{"formula": "SnSi3C2Ge2", "sg": "P3m1, no. 156", "xc": "optB88-vdW", "electronic density of states near the Fermi level (within about 0.2 eV) [states/eV per atom]": 0.077}
{"formula": "LaSb5O12", "sg": "R-3m, no. 166", "case": "+0.5% biaxial strain in the (0001) plane", "xc": "PET-OMat-S (machine-learned potential)", "strain energy Es [meV per atom]": 0.523, "average in-plane stress (tensile positive) [GPa]": 1.135}
{"formula": "NaK3S2", "sg": "Fd-3m", "xc": "PW91", "hole conductivity effective mass (directional harmonic mean) [m0]": 2.745}
{"formula": "lutetium tantalum oxide LuTaO4", "sg": "P-4m2, no. 115", "xc": "DFT (r2SCAN)", "wavenumber of the lowest-lying optical phonon at the Brillouin zone centre (negative if imaginary) [1/cm]": -166.6}
{"formula": "KNCO", "sg": "R3m", "xc": "DFT (LDA)", "volume per atom [Å3/atom]": 17.8}
{"formula": "Gd2Cu4Ge3Si", "sg": "P4mm", "xc": "PBE+U", "cell parameter a [Å]": 4.080, "lattice constant c [Å]": 10.25}
{"formula": "intermetallic FeCoPd", "sg": "P3m1, no. 156", "xc": "SevenNet-0 (machine-learned potential)", "remark": "doubtful: it relaxed to a cell whose proportions differ from the given one's by over 8%", "wavenumber of the lowest-lying optical phonon at the Brillouin zone centre (negative if imaginary) [1/cm]": 33.41}
{"formula": "InGaAsSb", "sg": "I-4m2, no. 119", "xc": "DFT (r2SCAN)", "E_f [eV per atom]": -0.28}
{"formula": "zinc cadmium gallium selenide ZnCdGa4Se8", "sg": "C2, no. 5", "xc": "PET-MAD-S 1.6 (machine-learned potential)", "bulk elastic modulus [GPa]": 39}
{"formula": "BiSbSeTe2", "case": "sheet", "xc": "PBE0@PBE", "ionization energy [eV]": 5.79}
{"formula": "ZnH2O2", "case": "free-standing 2D crystal", "xc": "DFT-PBEsol", "ionization energy [eV]": 3.73}
{"formula": "TaNbAsP", "sg": "Imm2, no. 44", "case": "-1.2% biaxial strain in the (010) plane", "xc": "SCAN", "electronic density of states near the Fermi level (within about 0.2 eV) [states/eV per atom]": 0.149, "strain energy Es [meV per atom]": 4.265, "average in-plane stress (tensile positive) [GPa]": -3.515}
{"formula": "Si2Bi2O", "sg": "I4/mmm, no. 139", "xc": "MACE-MPA-0 (machine-learned potential)", "wavenumber of the lowest-lying optical phonon at the Brillouin zone centre (negative if imaginary) [1/cm]": 18.32}
{"formula": "BaSrZrPbO6", "sg": "F-43m, no. 216", "xc": "DFT (r2SCAN)", "remark": "doubtful", "hole conductivity effective mass (directional harmonic mean) [m0]": 1.300}
{"formula": "chalcopyrite AgInTe2", "xc": "DFT-PBEsol", "bulk elastic modulus [GPa]": 44, "measured": "bulk modulus 29.6 GPa (chalcopyrite)"}
{"formula": "HfSnSe4", "sg": "I41/a", "xc": "PET-OMAD-S (machine-learned potential)", "relative energy vs. the R-3m polymorph [meV per atom]": -72.55}
{"formula": "SiGe11", "sg": "P3m1, no. 156", "xc": "GFN1-xTB (tight binding)", "volume per atom [Å3/atom]": 24.1}
{"formula": "intermetallic TaRhIrCo", "sg": "Pmmm, no. 47", "xc": "PET-OMat-S (machine-learned potential)", "remark": "without LO-TO splitting", "highest Γ-point phonon frequency [1/cm]": 217}
{"formula": "wurtzite InN", "sg": "P6_3mc, no. 186", "xc": "PBE0", "calculated direct band gap [eV]": 1.057, "measured": "band gap 0.7 eV (wurtzite, 298 K, approximate)"}
{"formula": "Ti3Zn5", "sg": "P4/mmm", "xc": "PET-OMat-S (machine-learned potential)", "volume per atom [Å3/atom]": 15.3}
{"formula": "scandium iron chloride ScFeCl6", "case": "free-standing 2D crystal, +2% biaxial strain in its plane", "xc": "DFT-PBE", "maximum local spin moment [μ_B]": 3.849, "strain energy Es [meV per atom]": 3.447, "average in-plane stress σ2D (+ tensile, − compressive) [N/m]": 0.625}
{"formula": "rutile IrO2", "case": "-1% uniaxial strain along [110]", "xc": "PET-OMat-S (machine-learned potential)", "remark": "without LO-TO splitting", "highest Γ-point phonon frequency [1/cm]": 738, "measured": "unstrained IrO2 (rutile, P42/mnm): highest zone-centre phonon 752 cm⁻¹ (A1g, highest of Raman-active modes only, Raman scattering)"}
{"formula": "hafnium zirconium titanium oxide HfZrTi2O8", "sg": "Cm, no. 8", "xc": "DFT-PBE", "remark": "doubtful", "effective mass of electrons [m0]": 1.97}
{"formula": "YAlO3", "sg": "R3", "xc": "DFT-PBE", "remark": "doubtful", "hole conductivity effective mass (directional harmonic mean) [m0]": 2.027}